Computed values

* tetragonal Na2CaTiO4 in I-42m: DFT-r2SCAN electron effective mass 0.71 electron masses
* monoclinic RbCuCl4 in P2_1/c: r2SCAN+rVV10 electron effective mass 6.70 electron masses
* Ag3CrF6 in R-3c: r2SCAN+U electron effective mass 0.55 electron masses
* monoclinic Cu2In2O5 in P2/c: DFT-r2SCAN electron effective mass 0.33 electron masses
* AgPb2Br5 in C2/c: r2SCAN+rVV10 electron effective mass 0.88 electron masses
* Cd2Sb2O7 in Fd-3m: DFT-r2SCAN electron effective mass 0.23 electron masses
* monoclinic Cs6Br3ClF2 in C2/m: r2SCAN+rVV10 electron effective mass 0.40 electron masses
* monoclinic HoBiI6 in C2: r2SCAN+rVV10 electron effective mass 1.20 electron masses
* triclinic C6H9N5Pd in P-1: r2SCAN+rVV10 electron effective mass 6.30 electron masses
* orthorhombic Sr2Sn in Pnma: DFT-r2SCAN electron effective mass 0.25 electron masses
* monoclinic BaCdP in C2/m: r2SCAN+rVV10 electron effective mass 0.36 electron masses
* RbTlCaCl6 in P312: r2SCAN+rVV10 electron effective mass 1.10 electron masses